Simulation summary

gaseous SiCl2(PMe3), name: dichloro(trimethylphosphine)silicon by binary-encounter-Bethe (BEB) theory on Hartree-Fock orbitals with an ωB97M-V threshold (remark: not checked against measurements) -> peak total electron-impact ionization cross section 21.6 Å², electron energy at the peak of the ionization cross section 68 eV
gas-phase oxidative-addition pathway from Co(CO)3 + Si2H6 to Co(SiH3)2(CO)3 by ωB97M-V//ωB97X-D3(BJ) (remark: this method missed its lab check on transition metals' reaction enthalpies; the bond is only partly broken in the product) -> reaction enthalpy at 298 K -73.7 kJ/mol, Gibbs energy of reaction at 100 °C and 1 bar -12.5 kJ/mol, Gibbs energy of reaction at 200 °C and 1 bar 4.3 kJ/mol, Gibbs energy of reaction at 300 °C and 1 bar 21.0 kJ/mol, Gibbs energy of reaction at 400 °C and 1 bar 37.6 kJ/mol
diamond cubic Si [Fd-3m], Zn on Si's site next to Zn on Si's site, charge 0, spin 1, about D3d symmetry, nucleus: Zn with 3 Si at 2.38 Å and 1 Zn at 2.80 Å, part of the defect, 2.38 Å from the atom with the most spin, mean of 2 alike by DD-PBE0 on HSE06 geometries (remark: the ground state is unsure; probably depends on the cell's size; the isotropic part lacks core polarization) -> isotropic ⁶⁷Zn hyperfine coupling a -11.1 MHz, axial ⁶⁷Zn hyperfine coupling b (A∥ = a + 2b) -2.84 MHz
GaMe adsorbed on α-cristobalite SiO2(101) with 4.9 single silanols per nm², coverage 0.61 per nm², reacted: split into GaOH (with OH from the surface, unbound) and CH3 (on Si), 1 Ga-C bond opened by HSE06-D3//r2SCAN+rVV10 (remark: the same calculation in r2SCAN+rVV10 missed its lab check; other products may be lower) -> reactive adsorption energy from the gas (negative if exothermic) -1.17 eV
amorphous HfO2 surface with an OH density of 6.7 nm⁻², reaction OH* + HexSH → C6H13S* + H2O (HexSH = hexanethiol), 1.19 nm² supercell, gas pressure 10 Pa by transition-state theory on rev-vdW-DF2//r2SCAN+rVV10 (remark: not checked against measurements; one patch of a glass that a learned potential made) -> Arrhenius activation energy of desorption of the gaseous product (250 °C) 0.62 eV, log10 of the rate constant of desorption of the gaseous product in s⁻¹ (250 °C) 10.4
gaseous MoCpBr2, name: dibromo(cyclopentadienyl)molybdenum by ωB97M-V//ωB97X-D3(BJ) -> ground-state spin multiplicity 4
reaction Ru(hfac)2* + O* → Ru(hfac)* + CF3C(O)2CHC(CF3)O* on Ru(0001), hfac: hexafluoroacetylacetonate by optB88-vdW//rev-vdW-DF2 (remark: the same calculation in rev-vdW-DF2 missed its lab check; close to its periodic image, so may depend on the cell's size; only an estimate, as no saddle converged) -> activation barrier from the separately adsorbed reactants 3.12 eV
cyclo[CH2CH2CH2CH2CH2CH2CHCH](ads) on Ir(111) by optB88-vdW//rev-vdW-DF2 (remark: the same calculation in rev-vdW-DF2 missed its lab check) -> adsorption energy (negative if bound) -1.69 eV, formation energy (against CH4(g) and H2(g)) 5.14 eV
hexagonal Ti [P63/mmc], Sb substituting for Ti at the I2 intrinsic stacking fault on (0001) by r2SCAN (remark: not checked against measurements; the reference site may not be converged) -> segregation energy (on the site nearest the fault plane, negative if bound) -0.468 eV
second transition state in the aqueous cleavage of the B-O bond of B(OH)2-OSi(OH)3 (a cluster model of borosilicate glass) by H2SO4, 3 further explicit waters, etchant at 1 mol/L, its parts already together, associative path; at this point: 2 H transfers by B3LYP-D4/C-PCM -> B-O distance (bond to the leaving group) 1.535 Å, magnitude of the imaginary frequency 408 cm-1
gas-phase dissociation AlH(NEtMe2) → Al(NEtMe2) + H by B2GP-PLYP-D3(BJ)//ωB97X-D3(BJ) (remark: not checked against measurements) -> bond dissociation energy at 0 K 3.03 eV
amorphous In-Ga oxide (In:Ga = 1:5), Ga atom (bonded to 4 O at 1.84 to 1.88 Å) (the higher in coupling of 2 such), defect-free, quenched sample 1 by r2SCAN (remark: such values missed their lab check; a learned potential made the glass) -> quadrupole coupling C_Q of ⁷¹Ga 26.3 MHz, field-gradient asymmetry η 0.22
gaseous TaF⁺, cation of: tantalum monofluoride by ωB97M-V//ωB97X-D3(BJ) -> ground-state spin multiplicity 4
the aqueous cleavage of the Si-N bond of Si(NH2)3-N(SiH3)2 (a cluster model of silicon nitride) by HF with acetic acid, 3 further explicit waters, etchant at 1 mol/L, its parts already together, associative path by LC-ωPBE-D3(BJ)/SMD//B3LYP-D4 (remark: this method missed its lab check; in ωB97M-V/SMD it lies below a neighboring minimum, so is no barrier from that side) -> Gibbs energy of the second transition state relative to the separated reactants (H transfer, 25 °C) -53.2 kJ/mol, Gibbs energy of the fourth transition state relative to the separated reactants (H transfer, 25 °C) -63.8 kJ/mol
vacancy of S in unsupported monolayer SnS in the puckered phase by HSE06 -> most stable charge with Fermi level in mid gap 0.00 e, highest stable charge 2 e, lowest stable charge -2 e
amorphous InGaZnO4, In atom (neighbours O at 2.07, 2.12, 2.15 and 2.28 Å; H at 1.89 Å; nearest metal Ga at 3.14 Å; 1.89 Å from the defect) at interstitial H (charge -1; as H on metal; nearest metals In at 1.9 Å, In at 2.0 Å, Ga at 3.2 Å, Ga at 3.3 Å and Ga at 3.4 Å) by HSE06 on r2SCAN geometries (remark: such values missed their lab check, which had only other elements; a learned potential made the glass; usually not the lowest form at this charge; includes a lasting rearrangement of the glass; the sign means little, as η is near 1) -> quadrupole coupling C_Q of ¹¹⁵In -179 MHz, field-gradient asymmetry η 0.94